| formula | space group | case | theory | remark | result |
|---|---|---|---|---|---|
| m-hafnium oxide | - | complex of an O vacancy and Mg at the Hf position | hybrid DFT (HSE06) | the host may rearrange around Mg_Hf–v_O(+2); shallow levels aren't counted | maximum stable defect charge q 2 e |
| Ba3Sb4O | P21/c | (001) surface, ending in Ba over Ba and Sb | r2SCAN+rVV10 | - | calculated surface gap 0.51 eV |
| In3AsSe3 | Cm | I on Se's site, site 2a at 0.18 0 0.09, in the growth that favours it most | r2SCAN+rVV10 with HSE06 band edges | - | formation energy at the VBM for charge state +1 -0.13 eV; formation energy at the VBM for charge state 0 0.76 eV; formation energy at the VBM for charge state -1 2.40 eV |
| skutterudite rhodium triarsenide | - | (2 1 1) facet, terminated by As over As and As | DFT (r2SCAN) | - | work function 4.98 eV |
| O11 Se2 V2 | C2/c, no. 15 | vanadium self-interstitial | hybrid DFT (HSE06) | - | E(+1/+3) - E_VBM 1.60 eV; E_CBM - E(+1/+3) 2.14 eV; E(0/+1) - E_VBM 2.41 eV; E_CBM - E(0/+1) 1.32 eV; E(-1/0) - E_VBM 2.96 eV; E_CBM - E(-1/0) 0.78 eV |
| Al1 Cr1 Mn1 V1 | F-43m, no. 216 | (1 0 0) facet, terminated by CrMn over VAl | DFT (r2SCAN) | - | work function 3.83 eV |
| SrV2O6 (strontium metavanadate) | Pnma, no. 62 | neutral O vacancy, O-rich growth conditions, 4c site at fractional coordinates (0.28, 0.25, 0.28) | DFT (r2SCAN) | - | formation energy 2.91 eV |
| As1 Ru1 Zr1 | P-62m, no. 189 | neutral Ru vacancy, at the Ru-rich extreme | DFT (r2SCAN) | - | ΔEf without atomic relaxation 1.14 eV; change in total magnetic moment 0.0 Bohr magnetons |